Q: What does r2SCAN meta-GGA give for RaLaMn2O6 [P4/mmm]?
A: The total magnetic moment per atom is 0.70 μ_B/atom.

Task: estimate the r2SCAN+rVV10 result for Cs2Ag2HfS4 [C222].
Answer: total magnetic moment per atom 0.00 μ_B/atom

Task: estimate the rev-vdW-DF2 result for CsAs4O6F [Amm2].
Answer: total magnetic moment per atom 0.00 μ_B/atom

Task: estimate the r2SCAN meta-GGA result for ZrNbGa [P4/nmm].
Answer: total magnetic moment per atom 0.00 μ_B/atom

Q: What does r2SCAN meta-GGA give for Mg7PdPb4 [P-43m]?
A: The total magnetic moment per atom is 0.00 μ_B/atom.

Q: What does r2SCAN+U+rVV10 give for CoCrI4 [P21212]?
A: The total magnetic moment per atom is 0.00 μ_B/atom.

Task: estimate the DFT (PBEsol) result for Ca2PaSi6 [P-3m1].
Answer: total magnetic moment per atom 0.00 μ_B/atom

Q: What does HSE06+D3 give for As4O6 [I-43m]?
A: The total magnetic moment per atom is 0.00 μ_B/atom.

Q: What does r2SCAN+rVV10 give for MnNi2Be [P4/mmm]?
A: The total magnetic moment per atom is 0.00 μ_B/atom.

Q: What does r2SCAN+rVV10 give for NaOH [P213]?
A: The total magnetic moment per atom is 0.00 μ_B/atom.

Task: estimate the r2SCAN meta-GGA result for BaPaUO6 [P4/nmm] (remark: the magnetic order is undecided).
Answer: total magnetic moment per atom 0.11 μ_B/atom

Q: What does r2SCAN+rVV10 give for Ba2SrBi2 [P-3m1]?
A: The total magnetic moment per atom is 0.00 μ_B/atom.